Calculated properties

formula  system  functional  remark  Δ(E_vac − E_VBM) relative to the bare film (bulk VBM, mean of the two faces) [eV]
unsupported 3-cation-layer HfO₂ (1̄11) slab cleaved from the monoclinic P21/c phase  with 4 adsorbed H₂O per face in a 44 Å² surface unit cell  one-shot HSE06 on r2SCAN+rVV10 orbitals and geometries  not checked against measurements; some molecules are loosely bound and turn easily; sensitive to the arrangement of H  -1.81
C2/m β-Ga₂O₃ as a free-standing (2̄01) film of 6 cation layers  indices based on a 12.2 × 3.0 × 5.8 Å unit cell, 2×1 supercell, coverage of 2 HCl per 45 Å² on each side  one-shot HSE06 on r2SCAN+rVV10 orbitals and geometries  not checked against measurements; sensitive to the arrangement of H  0.36
free-standing Al₂O₃(001) (θ parent phase, C2/m, thickness of 6 cation layers)  indices based on a 11.8 × 2.9 × 5.6 Å unit cell, 2×1 supercell, coverage of 1 NH₃ per 34 Å² on each side  one-shot HSE06 on r2SCAN+rVV10 orbitals and geometries  not checked against measurements; sensitive to the arrangement of H  -1.13
unsupported 8-cation-layer ZrO₂ (011) slab cleaved from the monoclinic P21/c phase  with 1 adsorbed H₂O per face in a 38 Å² surface unit cell  one-shot HSE06 on r2SCAN+rVV10 orbitals and geometries  not checked against measurements; sensitive to the arrangement of H  -0.13
a free-standing (11-20) film of 10 cation layers cut from wurtzite (P63mc) ZnO  with 1 H2O taken up on each face per 29 Å² cell  one-shot HSE06 on r2SCAN+rVV10 orbitals and geometries  not checked against measurements; sensitive to the arrangement of H  0.09
a free-standing (001) film of 6 cation layers cut from monoclinic (P21/c) Hf0.5Zr0.5O2  Hf and Zr in alternate planes, with 1 H2O taken up on each face per 27 Å² cell  one-shot HSE06 on r2SCAN+rVV10 orbitals and geometries  not checked against measurements; sensitive to the arrangement of H  -0.60
unsupported MgO(100) film (NaCl structure, Fm-3m, 8 cation layers)  cell: 2×2, cell area: 35 Å², H₂O uptake: 4 per face per cell  one-shot HSE06 on r2SCAN+rVV10 orbitals and geometries  not checked against measurements; sensitive to the arrangement of H  -0.48
free-standing SnO₂(101) thin film (rutile, P42/mnm, 6 cation layers)  with 1 adsorbed HCl per face in a 27 Å² surface unit cell  one-shot HSE06 on r2SCAN+rVV10 orbitals and geometries  not checked against measurements; sensitive to the arrangement of H  0.48